Computed values

Crystal	Space group	Case	Theory	Result
Co2Si-type dinickel germanide	-	ε_biax = -3% in the (100) plane	PBE	D(E) averaged from about 0.4 eV below to about 0.4 eV above EF 0.431 states/eV per atom; strain energy per atom 15.97 meV/atom; average in-plane stress (σxx + σyy)/2 (tensile > 0) -5.960 GPa
AgGaS2 (silver thiogallate)	Amm2	-	r2SCAN	D(E) averaged from about 0.4 eV below to about 0.4 eV above EF 0.216 states/eV per atom; max. Γ phonon freq. (computed cell) 299.3 1/cm
Mn2Fe2Co10NiPd	I4/mmm	-	PBE	D(E) averaged from about 0.4 eV below to about 0.4 eV above EF 1.293 states/eV per atom; spin polarisation in the vicinity of the Fermi level -10.65 %; largest single-site spin moment (m_max) 2.800 μB
Ca3Au8	Im-3m	-	PBEsol	D(E) averaged from about 0.4 eV below to about 0.4 eV above EF 0.412 states/eV per atom
Pt4Bi7Sb	R3	-0.8% biaxial strain in the (0001) plane	PBEsol	D(E) averaged from about 0.4 eV below to about 0.4 eV above EF 0.341 states/eV per atom; strain energy per atom 1.060 meV/atom; average in-plane stress (σxx + σyy)/2 (tensile > 0) -0.969 GPa
Ni10Zn3Si3	Amm2	ε_biax = -0.75% in the (010) plane	PBEsol	D(E) averaged from about 0.4 eV below to about 0.4 eV above EF 0.496 states/eV per atom; strain energy per atom 0.560 meV/atom; average in-plane stress (σxx + σyy)/2 (tensile > 0) -1.054 GPa
TiVO4	I41md	-	PBE	D(E) averaged from about 0.4 eV below to about 0.4 eV above EF 0.314 states/eV per atom; spin polarisation in the vicinity of the Fermi level 93.54 %; largest single-site spin moment (m_max) 0.757 μB
PdNi5Al6	C2/m	ε_biax = -1.5% in the (010) plane	LDA	D(E) averaged from about 0.4 eV below to about 0.4 eV above EF 0.404 states/eV per atom